DFT results

ZrAl3 (space group No. 139), single Al self-diffusion hop by the vacancy mechanism, Al(4c) → Al(4e) jump, d = 2.95 Å, fractional displacement (0, -0.5, -0.13), D0_23 structure
functional: LAK + a wind-force scattering model
remark: the same calculation in r2SCAN missed its lab check; the scattering model may not suit this case; its sign is often wrong in transition metals
electron-wind coefficient K = Z*_wind ρ for current along the jump (negative for a push along the electron flow): -85 uOhm cm

CoSi2 (space group No. 225), single Si self-diffusion hop by the vacancy mechanism, 2.66 Å hop along (0, 0, 0.5) in fractional coordinates
functional: RPBE + a wind-force scattering model
remark: the same calculation in r2SCAN missed its lab check; may depend on the cell's size; its sign is often wrong in transition metals
electron-wind coefficient K = Z*_wind ρ for current along the jump (negative for a push along the electron flow): 308 uOhm cm

Pd2Si (space group P-62m), jump of one host Si atom into a neighboring Si vacancy, 3.5 Å jump with fractional vector 0, 0, 1, from the 1b Si site to an equivalent one
functional: PBEsol + a wind-force scattering model
remark: the same calculation in r2SCAN missed its lab check; the crystal distorts easily, so it may depend on the cell; may depend on the cell's size; another atom leaves its site on the way; its sign is often wrong in transition metals
electron-wind coefficient K = Z*_wind ρ for current along the jump (negative for a push along the electron flow): 79 uOhm cm

HfSi2 (space group Cmcm), jump of one host Hf atom into a neighboring Hf vacancy, 3.64 Å jump with fractional vector 0, 0, -1
functional: LAK + a wind-force scattering model
remark: the same calculation in r2SCAN missed its lab check; another atom leaves its site on the way; its sign is often wrong in transition metals
electron-wind coefficient K = Z*_wind ρ for current along the jump (negative for a push along the electron flow): -46 uOhm cm

RhSi (space group No. 62), single Rh self-diffusion hop by the vacancy mechanism, 3.09 Å hop along (0, -1, 0) in fractional coordinates
functional: PBEsol + a wind-force scattering model
remark: the same calculation in r2SCAN missed its lab check; may be far off, as the crystal has few carriers; its sign is often wrong in transition metals
electron-wind coefficient K = Z*_wind ρ for current along the jump (negative for a push along the electron flow): -125 uOhm cm

Ru (space group No. 194), vacancy-mediated jump of one Rh solute atom into an adjacent vacant Ru site, 2.7 Å hop along (1, 1, 0) in fractional coordinates
functional: LAK + a wind-force scattering model
remark: the same calculation in r2SCAN missed its lab check; the calculated sign isn't robust; its sign is often wrong in transition metals
electron-wind coefficient K = Z*_wind ρ for current along the jump (negative for a push along the electron flow): 2 uOhm cm

Al (space group No. 225), vacancy-mediated jump of one Pt solute atom into an adjacent vacant Al site, 2.83 Å hop along (0, 0.5, 0.5) in fractional coordinates
functional: PBEsol + a wind-force scattering model
remark: the same calculation in r2SCAN missed its lab check
electron-wind coefficient K = Z*_wind ρ for current along the jump (negative for a push along the electron flow): -386 uOhm cm

Mo (space group Im-3m), jump of one solute Re atom into a neighboring Mo vacancy, 2.73 Å jump with fractional vector 0.5, 0.5, 0.5
functional: LAK + a wind-force scattering model
remark: the same calculation in r2SCAN missed its lab check; the scattering model may not suit this case; its sign is often wrong in transition metals
electron-wind coefficient K = Z*_wind ρ for current along the jump (negative for a push along the electron flow): 58 uOhm cm

Nb (space group Im-3m), jump of one solute Sb atom into a neighboring Nb vacancy, 2.86 Å jump with fractional vector 0.5, 0.5, 0.5
functional: RPBE + a wind-force scattering model
remark: the same calculation in r2SCAN missed its lab check; its sign is often wrong in transition metals
electron-wind coefficient K = Z*_wind ρ for current along the jump (negative for a push along the electron flow): 96 uOhm cm

Ni2Si (space group No. 62), single Ni self-diffusion hop by the vacancy mechanism, jump distance 2.61 Å, (Δx, Δy, Δz) = (0.37, 0, 0.27) fractional, start: Ni on 4c, d_NN(Ni-Si) = 2.32 Å, end: Ni on 4c, d_NN(Ni-Si) = 2.29 Å
functional: r2SCAN + a wind-force scattering model
remark: this method missed its lab check; its sign is often wrong in transition metals
electron-wind coefficient K = Z*_wind ρ for current along the jump (negative for a push along the electron flow): -78 uOhm cm
electron-wind coefficient K = Z*_wind ρ for current along a (negative for a push along the electron flow): -64 uOhm cm
electron-wind coefficient K = Z*_wind ρ for current along c (negative for a push along the electron flow): -92 uOhm cm

Ir (space group No. 225), single Ir self-diffusion hop by the vacancy mechanism, 2.72 Å hop along (0, 0.5, 0.5) in fractional coordinates
functional: RPBE + a wind-force scattering model
remark: the same calculation in r2SCAN missed its lab check; the calculated sign isn't robust; its sign is often wrong in transition metals
electron-wind coefficient K = Z*_wind ρ for current along the jump (negative for a push along the electron flow): 23 uOhm cm

IrAl3 (space group No. 194), single Al self-diffusion hop by the vacancy mechanism, migration path within the Al 4f sublattice, length 2.64 Å, fractional vector [0, 0, 0.34]
functional: RPBE + a wind-force scattering model
remark: the same calculation in r2SCAN missed its lab check; the lattice has imaginary phonons in one or more functionals; the scattering model may not suit this case; its sign is often wrong in transition metals
electron-wind coefficient K = Z*_wind ρ for current along the jump (negative for a push along the electron flow): -193 uOhm cm